Simulation summary

Q: What does r2SCAN meta-GGA give for Zn-doped Σ9 (114)[1-10] symmetric tilt grain boundary in bcc Mo (substituting for Mo 2.9 Å from the boundary plane, one solute atom per 0.84 nm²) (remark: this method missed its lab check)?
A: The energy of the segregated solute minus that of the solute on a substitutional site in bulk Mo is -0.04 eV.